First-principles data

We ran r²SCAN+rVV10 on CaLa4Te5 (I4/m, No. 87) and found that its DOS(EF) (with SOC) is 0.55 per eV per atom.
We ran r²SCAN+rVV10 on C12H34Cl6O14Tb2 (P-1, No. 2) and found that its volume per atom is 9.5 Å³/atom.
When Gd3CuO6 (P-1, No. 2) is calculated with r2SCAN, the me* is 2.30 m₀.
We ran r2SCAN on Sc4TiCu5 (P4/mmm, No. 123) and found that its formation energy from the elements is -0.22 eV/atom.
We ran r²SCAN+U+rVV10 on TlSrMnBr5 (C2/c, No. 15) and found that its hole effective mass mh* at 11° from the (100) normal is 4.0 m₀, its mh* along b is 11 m₀ and its hole effective mass at 11 degrees from the crystallographic c direction is 30 m₀.
When TeSe2 (P21, No. 4) is calculated with GW (G0W0 from r²SCAN), the computed E_gap is 1.40 eV.
When Ti3GaC (C2/m, No. 12) is calculated with r2SCAN, the Ti 3d PDOS at EF (states/eV/Ti atom) is 0.96, the Ga 4s PDOS at EF (states/eV/Ga atom) is 0.010, the Ga 4p PDOS at EF (states/eV/Ga atom) is 0.17 and the C 2p PDOS at EF (states/eV/C atom) is 0.068.
We ran r2SCAN on ZrRh5Al4 (P4/mmm, No. 123) and found that its electric field gradient (EFG) Vzz at zirconium nuclei is -8.36 ×10²¹ V/m², its asymmetry parameter of the electric field gradient at Zr is 0.00, its magnitude of the Zr quadrupole coupling constant is 35.6 MHz and its frequency of the uppermost Zr NQR line is 10.7 MHz.